- ScOBr (scandium oxide bromide) [Pmmn, #59]: DFT (r2SCAN) smallest vertical gap to the next band up among states near the conduction band edge 0.29 eV, closest approach in energy of the top valence band to the next lower band around the VBM 0.00 eV, average effective mass of the heavier carrier (r2SCAN) 1.78 m_0, electron–hole mass asymmetry at the r²SCAN level (larger mean mass divided by smaller) 1.05
- Ba2KO10Ta3 [Amm2, #38]: DFT (r2SCAN) smallest vertical gap to the next band up among states near the conduction band edge 0.54 eV, closest approach in energy of the top valence band to the next lower band around the VBM 0.18 eV
- Ba2O6PaY [Fm-3m, #225]: DFT (r2SCAN) smallest vertical gap to the next band up among states near the conduction band edge 0.53 eV, closest approach in energy of the top valence band to the next lower band around the VBM 0.00 eV
- Ca2PtTe2Cl4 [P-3m1]: DFT (r2SCAN) smallest vertical gap to the next band up among states near the conduction band edge 0.38 eV, closest approach in energy of the top valence band to the next lower band around the VBM 0.00 eV, r2SCAN hole effective mass averaged in the layer plane 0.81 m_0
- Ca2CsO10V3 [P4/mmm, #123]: DFT (r2SCAN) smallest vertical gap to the next band up among states near the conduction band edge 0.16 eV, closest approach in energy of the top valence band to the next lower band around the VBM 0.00 eV
- InNb3O10Pb2 [Pmc21, #26]: DFT (r2SCAN) smallest vertical gap to the next band up among states near the conduction band edge 0.00 eV, closest approach in energy of the top valence band to the next lower band around the VBM 0.67 eV, energy of the lowest opposite-spin conduction state above the conduction band minimum 0.00 eV, abs(E_v↑ − E_v↓) 0.00 eV
- ZnIn2ZrS5 [P3m1]: r2SCAN+rVV10 smallest vertical gap to the next band up among states near the conduction band edge 1.56 eV, closest approach in energy of the top valence band to the next lower band around the VBM 0.00 eV, mean effective mass m* of the heavier charge carrier 0.99 m_0, contrast between the preferred directions of electrons and holes 1.0
- BiF4Rb [Cmc21, #36]: DFT (r2SCAN) smallest vertical gap to the next band up among states near the conduction band edge 0.00 eV, closest approach in energy of the top valence band to the next lower band around the VBM 0.55 eV, mean effective mass m* of the heavier charge carrier 1.61 m_0, ⟨m*⟩(heavier carrier)/⟨m*⟩(lighter carrier) 1.73
- Bi2S8Zn5 [P-4m2, #115]: r2SCAN+rVV10 smallest vertical gap to the next band up among states near the conduction band edge 0.17 eV, closest approach in energy of the top valence band to the next lower band around the VBM 0.00 eV, avg. intralayer electron eff. mass 0.24 m_0
- FeOCl-type titanium nitride bromide: DFT (r2SCAN) smallest vertical gap to the next band up among states near the conduction band edge 1.27 eV, closest approach in energy of the top valence band to the next lower band around the VBM 0.15 eV, r2SCAN hole effective mass averaged in the layer plane 0.25 m_0
- Be2P2Se6 [R-3, #148]: r2SCAN+rVV10 smallest vertical gap to the next band up among states near the conduction band edge 0.27 eV, closest approach in energy of the top valence band to the next lower band around the VBM 0.47 eV
- I2InLaO [P4/nmm, #129]: DFT (r2SCAN) smallest vertical gap to the next band up among states near the conduction band edge 0.28 eV, closest approach in energy of the top valence band to the next lower band around the VBM 0.44 eV, r2SCAN hole effective mass averaged in the layer plane 0.65 m_0